Simulation summary

| Compound | Space group | Case | Theory | Result |
|---|---|---|---|---|
| CoNi3 | R-3m | -1.5% uniaxial strain along [0001], other dimensions held | MEAM (force field) | total energy per atom referenced to zero strain 2.874 meV atom⁻¹; uniaxial stress σ (positive in tension) -5.720 GPa |
| Ga4TeSeS2 | P3m1 | +0.5% biaxial strain in the (0001) plane | LDA | total energy per atom referenced to zero strain 0.432 meV atom⁻¹; mean biaxial stress (tension positive) 0.589 GPa |
| Ga2AlAs3 | P3m1 | +1.6% biaxial strain in the (0001) plane | PET-OMAD-S+D3(BJ) (machine-learned potential) | total energy per atom referenced to zero strain 5.337 meV atom⁻¹; mean biaxial stress (tension positive) 2.354 GPa |
| Y2RhZn | P4/mmm | biaxial ε∥ = -3%, (001) plane | MACE-MPA-0 (machine-learned potential) | total energy per atom referenced to zero strain 13.93 meV atom⁻¹; mean biaxial stress (tension positive) -3.216 GPa |
| Al3In | I4/mmm | +2% equibiaxial strain in (001), other strain components zero | PET-OMat-S (machine-learned potential) | total energy per atom referenced to zero strain 5.932 meV atom⁻¹; mean biaxial stress (tension positive) 2.214 GPa |
| SnSi4C5 | I-4m2 | +3% equibiaxial strain in (100), other strain components zero | PBEsol | total energy per atom referenced to zero strain 30.77 meV atom⁻¹; mean biaxial stress (tension positive) 13.76 GPa |
| In3GaN4 | P-43m | +1.5% equibiaxial strain in (001), other strain components zero | GFN1-xTB (tight binding) | total energy per atom referenced to zero strain 3.942 meV atom⁻¹; mean biaxial stress (tension positive) 2.537 GPa |
| cubic perovskite LaTiO3 | - | biaxial ε∥ = +2.4%, (001) plane | PET-MAD-S 1.6 (machine-learned potential) | total energy per atom referenced to zero strain 14.00 meV atom⁻¹; mean biaxial stress (tension positive) 7.451 GPa |